Computed values

formula, symmetry, system, functional, remark, result
In8Au, I4/mmm, "(101) surface, 8.2 Å thick layer", MS-B86bl, doubtful: it includes the strain energy of another functional's geometry, E_surf 0.31 J/m²
Al8Rh2Ir, P1, -, AM05, -, density of states within about 0.4 eV of the Fermi energy 0.340 states/eV per atom
AlYGeO5, Pbam, "Bi at the Ge position, sublattice concentration 1/4", AM05, doubtful, total spin magnetic moment of the cell 0.499 Bohr magnetons; largest on-site spin moment 0.092 Bohr magnetons
Sn3Ga12Sb6TeS2, Fmm2, -, r2SCAN, -, compression modulus 49 GPa
TaW4Mo4, I4/mmm, "(100) surface, 14.2 Å film", HSE06, -, work function φ 4.11 eV
rhombohedral europium oxide fluoride, -, -, WC, -, total magnetic moment per atom 2.00 Bohr magnetons per atom
Re2SSe2Te, P-1, "sheet, 2 layers", HISS, -, electron affinity χ 3.93 eV
In8AuY2, Cmmm, "neutral Y-on-In antisite (site 3 of 3), 33-atom host supercell", r2SCAN, -, density of states within about 0.4 eV of the Fermi energy 0.408 states/eV per atom